DFT results

Formula  Space group  Method  Fröhlich coupling constant for electrons  Large-polaron binding energy E_p (electrons) [meV]  Fröhlich polaron mass for electrons [m0]  Hole Fröhlich coupling constant α  Hole Fröhlich polaron binding energy E_pol [meV]  Fröhlich polaron mass for holes [m0]
Al2WO6  P42/mnm, no. 136  r²SCAN  2.23  216.6  1.675  2.69  264.8  2.927